First-principles data

* CAS2 (P-3, no. 147): HSE06+BSE binding energy of the lowest direct exciton 0.969 eV, energy of the lowest bright exciton 5.894 eV, refractive index at 589 nm with excitons 1.675 [experimental value: CaAl2Si2O8 (anorthite, P-1): refractive index 1.58 (average index)]
* As1 Ca2 O7 V1 (Cm, no. 8), ε = +1% along [100], all other strain components zero: r2SCAN lowest optical phonon at the zone centre (negative if imaginary) 108.3 cm⁻¹, mean electronic relative permittivity 3.144, long-wavelength refractive index (mean over directions) 1.773
* Co1 Fe2 Ni3 Pt6 (C2/m, no. 12): rev-vdW-DF2 (remark: doubtful: it includes the strain energy of another functional's geometry) formation energy -0.14 eV/atom
* Na2CuTaS4 (I-42m): PET-OMat-S (machine-learned potential) lowest optical phonon at the zone centre (negative if imaginary) 70.60 cm⁻¹
* Mo1 N4 Ti2 V1 (P3m1, no. 156): MACE-MPA-0 (machine-learned potential) lowest optical phonon at the zone centre (negative if imaginary) 124.2 cm⁻¹
* Ca4 Pb1 Te5 (I4/mmm, no. 139), external pressure of 1 GPa: r2SCAN lattice constant a 4.502 Å, lattice constant c 31.86 Å, density 5.170 g/cm³, mean distance to the nearest neighbour 3.167 Å, shortest distance from Te to its first shell of neighbours 3.156 Å, longest distance from Te to its first shell of neighbours 3.233 Å
* Ga5 Ir1 Ta1 (P4/mmm, no. 123): PBEsol lowest optical phonon at the zone centre (negative if imaginary) 35.18 cm⁻¹
* silicon dioxide (I-4, no. 82): PBEsol lowest optical phonon at the zone centre (negative if imaginary) 12.17 cm⁻¹, mean electronic relative permittivity 2.150, long-wavelength refractive index (mean over directions) 1.466, birefringence (extraordinary less ordinary index) 0.002 [experimental value: SiO2 (quartz, P3121): refractive index 1.5442 (at 589 nm, 293 K), size of the birefringence 0.009 (amethyst quartz); SiO2 (α-quartz, P3121): electronic permittivity 2.4]
* Pb3 S2 Se2 Sn1 (Cmmm, no. 65): LDA formation energy -0.54 eV/atom
* Al1 As1 Ga4 P4 (I-4m2, no. 119): PET-OMAD-S (machine-learned potential) elastic constant C44 56.71 GPa, Poisson's ratio (Hill average) 0.261, Vickers hardness (empirical estimate) 6.560 GPa, longitudinal speed of sound in a polycrystal 5.752 km/s, transverse speed of sound in a polycrystal 3.273 km/s, elastic Debye temperature 394.7 K
* Pd2 Pt1 V1 (P4/mmm, no. 123): r2SCAN magnetic moment 0.33 μB/atom
* Pt1 Rb2 (Fm-3m, no. 225): LDA elastic constant C44 6.15 GPa, Poisson's ratio (Hill average) 0.331, longitudinal speed of sound in a polycrystal 2.279 km/s, transverse speed of sound in a polycrystal 1.146 km/s, elastic Debye temperature 115.9 K
* Ag1 Cu3 Pt2 (P3m1, no. 156): r2SCAN density of states within about 0.2 eV of the Fermi level 0.343 states/eV per atom, Drude plasma energy (mean over directions) 7.055 eV, Drude plasma energy (in the basal plane) 7.696 eV, Drude plasma energy (along c) 5.556 eV, resistivity times mean free path, ρλ (mean over directions) 8.728 10⁻¹⁶ Ω m², resistivity times mean free path, ρλ (in the basal plane) 7.247 10⁻¹⁶ Ω m²
* Ba2 Bi1 N1 Sr1 (P4/mmm, no. 123): LDA calculated band gap 0.00 eV
* Cs1 In1 O2 (R-3m, no. 166): r2SCAN lowest optical phonon at the zone centre (negative if imaginary) 58.14 cm⁻¹, mean electronic relative permittivity 4.201, long-wavelength refractive index (mean over directions) 2.050, birefringence (extraordinary less ordinary index) -0.094
* Mn1 Ni5 (Cmmm, no. 65): AM05 magnetic moment 0.99 μB/atom
* Hf3 Pt1 Se8 (P-3m1, no. 164), +1.6% (0001) biaxial strain, out-of-plane dimension fixed: HSEsol+SOC calculated band gap 0.77 eV
* Al3 As2 In1 N2 (Cm, no. 8): PBEsol bulk modulus 94 GPa
* Al1 Cu2 Ti1 (P4mm, no. 99): r2SCAN calculated band gap 0.00 eV
* Ga1 La1 Ni2 (R-3m, no. 166): AM05 formation energy -0.52 eV/atom
* Co1 Zn1 (Pm-3m, no. 221): HISS (remark: doubtful) magnetic moment 0.92 μB/atom
* Al1 Co1 Cu1 (I4mm, no. 107): HISS calculated band gap 0.00 eV
* Rb3VSe4 (I-43m): r2SCAN volume 35.1 Å³/atom
* berndtite (tin(IV) sulfide) (P-3m1, no. 164), shear strain of +1.5% between the [0001] and [11-20] directions: PET-OMAD-S+D3(BJ) (machine-learned potential) (remark: doubtful: it relaxed to a cell whose proportions differ from the given one's by over 8%) energy relative to the unstrained cell 0.243 meV/atom, shear stress 0.242 GPa